First-principles data

Q: What does DFT-r2SCAN give for a neutral vacancy on the zirconium sublattice in ScZr3N (Pm-3m) (35-atom supercell, referenced to the pure elements)?
A: The formation energy is 3.2 eV.